dissociation of adsorbed N2H4 into 2 adsorbed NH2 on Mo(321) at a Cp precoverage of 2.4 nm⁻², surface cell area 1.67 nm² by harmonic transition-state theory on optB88-vdW//rev-vdW-DF2 (remark: the same calculation in rev-vdW-DF2 missed its lab check on clean surfaces' barriers; the layer has a lower arrangement that the search missed; any barrier to entering the layer is left out) -> common logarithm of the reaction probability per surface collision from the gas phase at 300 °C, layer blocking not included 0.0
additional iron atom in the amorphous Al2O3 matrix, total cell charge 0, mean over cells of the lowest-energy site by r²SCAN (remark: a learned potential made the glass) -> Bader partial charge of iron 0.17 e, total magnetisation 2.5 μB
RhSi (#62), vacancy-mediated copper diffusion, Si sublattice, paired with V_Si, lattice parameters b < a < c by r²SCAN -> Q_Bader(Cu), lowest-energy state 0.11 e, magnetic moment of Cu in the lowest-energy state 0 μB, ground-state relaxation volume -2.7 Å^3, shortest Cu-Si distance in the lowest-energy state 2.46 Å, shortest Cu-Rh distance in the lowest-energy state 2.52 Å
ZrSiO4 (I41/amd), Y on Zr's site, net spin 2 μB at charge +1 and 1 μB at charge 0 by DD-r2SCAN (remark: from an extrapolated curve; such values missed their lab check) -> Franck–Condon shift d_FC in charge state +1, from the geometry of charge state 0 1.21 eV, Huang–Rhys factor S for relaxation in charge state +1 from the geometry of charge state 0 28
monoclinic ZrO2, defect pair of a nitrogen dopant on an oxygen site and a hafnium dopant on a zirconium site, charge -1, on the O site with 4 Zr at 2.15 to 2.27 Å, atom: O with 2 Zr at 2.05 to 2.14 Å and 1 Hf at 2.11 Å, 2.1 Å from the defect by HSE06 ΔSCF on r2SCAN geometries (remark: such values missed their lab check) -> O 1s core-level shift relative to the same site in the perfect crystal -0.31 eV, ΔE_B(O 1s) relative to the perfect-crystal O site average -0.56 eV
hydroxylated ZnO(10-10) (wurtzite) with 3.0 terminal OH, 3.0 bridging OH and 3.0 H2O per square nanometre, reaction O-H* + Si2Cl6 → O-Si(SiCl3)Cl2* + HCl (first ligand exchange; SiCl3 = trichlorosilyl), 1.34 nm² surface cell by ωB97M-V//r2SCAN+rVV10 (remark: not checked against measurements; that state lies past the path's highest saddle) -> adsorption energy before reaction (negative if bound) -1.16 eV
H-terminated Ge(111) (one H per top Ge atom) with 7.2 H per nm² replaced by Cl, reaction H(surface) + HCl(g) → Cl(surface) + H2(g), 1.25 nm² surface cell by r2SCAN+rVV10 (remark: this method missed its lab check on metals) -> mean reaction energy between zero coverage and this coverage -0.63 eV, mean ΔE_rxn from 4.8 nm⁻² up to this coverage -0.54 eV
β-Si3N4(0001) surface terminated with 6.0 NH2 and 6.0 NH per nm², band of the Si-N stretch of NH2 bonded to Si (mixed with the motion of the slab's own bonds; one mode per cell) at the reacting site before the step N-H* + SiCl4 → N-SiCl3* + HCl, cell area 1.5 nm² by r2SCAN+rVV10 -> mean bond length ⟨r⟩ of the stretching bonds 1.728 Å, axial component of the bond's Cartesian interatomic force constant 20.2 eV/Å², share of the assigned vibration in the band 79 %